Simulation summary

formula & system & functional & remark & result \\
\hline
Q³ α-cristobalite SiO$_{2}$(101) surface (4.9 SiOH nm⁻²) & band of the C-C stretch of CH3 bonded to C (mixed with the rock of CH3 bonded to C; 2 modes per cell) at the reacting site after the step O-H* + Mo(NtBu)2(NMe2)2 → O-Mo(NtBu)2(NMe2)* + HNMe2, A$_{cell}$ = 1.6 nm² & PBEsol & not checked against measurements; the product may have lower forms; rough, from few k-points & absolute IR intensity A per cell (E ∥ surface, both directions summed) 47 km/mol \\
NH$_{2}$/NH-terminated β-Si$_{3}$N$_{4}$(0001) (6.0 NH$_{2}$ nm⁻², 6.0 NH nm⁻²) & band of the antisymmetric N-H stretch of weakly hydrogen-bonded NH2 bonded to Si (one mode per cell) at the reacting site after the step N-MoCl4* + NH3 → N-MoCl3(NH2)* + HCl (earlier: MoCl5 binds at N-H and loses Cl as HCl; one surface proton had also moved), A$_{cell}$ = 1.5 nm² & rev-vdW-DF2 & not checked against measurements; the product may have lower forms & infrared band strength per cell for out-of-plane polarisation 5.8 km/mol \\
bare AlN(10-10) & band of the rock of CH3 bonded to Si (the 3rd highest in wavenumber of 3 such; one mode per cell) at the reacting site after the step SiMe3(NMe2) → SiMe3* + NMe2*, A$_{cell}$ = 0.9 nm² & r2SCAN+rVV10 & not checked against measurements; the product may have lower forms & infrared band strength per cell for out-of-plane polarisation 1.6 km/mol \\
hydroxylated alpha-Al$_{2}$O$_{3}$ (0001) carrying 15.3 × 10¹⁴ bridging OH/cm² & band of the bend of CH bonded to two C (mixed with the C-C stretch of CH bonded to two C; bend of CH bonded to two C and Hf; the 3rd highest in wavenumber of 7 such; one mode per cell) at the reacting site after the step O-H* + Hf(MeCp)2Me(OMe) → O-Hf(MeCp)2(OMe)* + CH4, A$_{cell}$ = 1.4 nm² & rev-vdW-DF2 & not checked against measurements; the product may have lower forms & infrared band strength per cell for out-of-plane polarisation 0.2 km/mol \\
H-covered In0.5Ga0.5P(001)-2×2 & band of the rock of PH2 bonded to P (one mode per cell) at the reacting site after the step PH3(g) + H* → PH2* + H2(g) (at a surface P atom; with one H on each dimer), A$_{cell}$ = 1.3 nm² & r2SCAN+rVV10 & not checked against measurements; the product may have lower forms & infrared band strength per cell for out-of-plane polarisation 0.1 km/mol \\
otherwise hydrogen-terminated Si(110) surface & band of the symmetric Si-H stretch of SiH3 bonded to Si (one mode per cell) at the reacting site after the step SiH3Cl(g) → SiH3* + Cl* (at two bonded surface atoms (bare Si and bare Si)), A$_{cell}$ = 1.3 nm² & PBEsol & not checked against measurements; the product may have lower forms; rough, from few k-points & absolute IR intensity A per cell (E ∥ surface, both directions summed) 23 km/mol \\
clean Si0.25Ge0.75(001)-2×1 & band of the rock of GeH3 bonded to Si (mixed with the motion of the slab's own bonds; 2 modes per cell) at the reacting site after the step GeH4(g) → GeH3* + H* (at the two atoms of one dimer (bare Si and bare Si)), A$_{cell}$ = 2.5 nm² & PBEsol & not checked against measurements; the product may have lower forms & infrared band strength per cell for out-of-plane polarisation 0.8 km/mol \\
hydroxylated monoclinic HfO$_{2}$($\bar{1}$11) with terminal and bridging OH densities of 2.3 and 2.3 nm⁻² respectively & band of the bend of OH bonded to two Hf (mixed with the Hf-O stretch of OH bonded to two Hf; the 3rd highest in wavenumber of 3 such; one mode per cell) at the reacting site before the step O-HfCl3* + H2O → O-HfCl2(OH)* + HCl (earlier: HfCl4 binds at O-H and loses Cl as HCl), A$_{cell}$ = 1.3 nm² & r2SCAN+rVV10 & not checked against measurements & infrared band strength per cell for out-of-plane polarisation 19 km/mol \\
Si0.5Ge0.5(100)-(2×1), with one H on each dimer atom & band of the bend of GeH bonded to two Ge and Si (2 modes per cell) at the reacting site after the step Si-H* + Hf(NMe2)4 → Si-Hf(NMe2)3* + HNMe2, 1.2 nm² cell & r2SCAN+rVV10 & not checked against measurements; this method's intensities are noisy on Si and Ge, and weak ones by twofold or more; one random arrangement of the alloy; the product may have lower forms & infrared band strength per cell for out-of-plane polarisation 0.3 km/mol \\
Al(111) with no preadsorbed species & band of the antisymmetric Hf-Cl stretch of Cl bonded to Hf (2 modes per cell) at the reacting site after the step HfCl4 → HfCl3* + Cl*, A$_{cell}$ = 1.1 nm² & PBEsol & not checked against measurements; the product may have lower forms & infrared band strength per cell for out-of-plane polarisation 3.1 km/mol \\
amorphous Si$_{2}$N$_{2}$O at surface coverages of 1.7 nm⁻² for NH$_{2}$, 3.4 nm⁻² for OH and 3.4 nm⁻² for NH & band of the bend of OH bonded to Si (the highest in wavenumber of 3 such; 2 modes per cell), A$_{cell}$ = 1.2 nm² & PBEsol & not checked against measurements; one small patch, and a learned potential made the glass; rough, from few k-points & absolute IR intensity A per cell (E ∥ surface, both directions summed) 150 km/mol \\
Ru(0001) with no preadsorbed species & band of the in-plane vibration of H bonded to three Ru (the higher in wavenumber of 2 such; one mode per cell) at the reacting site after the step N2H4 → NHNH2* + H* (N2H4 dissociates at a bond to H), A$_{cell}$ = 1.0 nm² & r2SCAN+rVV10 & not checked against measurements; the product may have lower forms & infrared band strength per cell for out-of-plane polarisation 0.0 km/mol \\
dimerized Ge(100) slab (2×1 reconstruction, one terminal H per dimer atom) & band of the Ge-H stretch of GeH bonded to three Ge (4 modes per cell) at the reacting site before the step Ge-H* + Hf(NMe2)4 → Ge-Hf(NMe2)3* + HNMe2, A$_{cell}$ = 1.3 nm² & rev-vdW-DF2 & not checked against measurements & infrared band strength per cell for out-of-plane polarisation 100 km/mol \\
bare GaAs(110) & band of the Hf-Cl stretch of Cl bonded to Hf (the higher in wavenumber of 2 such; one mode per cell) at the reacting site after the step HfCl4 → HfCl3* + Cl*, A$_{cell}$ = 1.4 nm² & rev-vdW-DF2 & not checked against measurements; the product may have lower forms & infrared band strength per cell for out-of-plane polarisation 24 km/mol \\
a-InGaZnO$_{4}$ terminated by OH at an areal density of 6.9 nm⁻² & band of the bend of OH bonded to Ga (the lower in wavenumber of 2 such; one mode per cell), A$_{cell}$ = 1.2 nm² & PBEsol & not checked against measurements; one small patch, and a learned potential made the glass & infrared band strength per cell for out-of-plane polarisation 29 km/mol \\